When S substituting for Cu at the Σ5 (210)[001] symmetric tilt grain boundary in fcc Cu (one S atom per 0.14 nm² of boundary, pulled along its normal at 0 K with the lateral lattice held, 30-site bicrystal 3.6 Å across at its narrowest with boundaries 12 Å apart, strain counted from the clean bicrystal's length, tension positive) is calculated with GGA-PBEsol, the normal stress at 0% elongation is -1.8 GPa, the normal stress at 3% elongation is 3.5 GPa, the normal stress at 6% elongation is 7.4 GPa and the normal stress at 6.75% elongation is 7.5 GPa.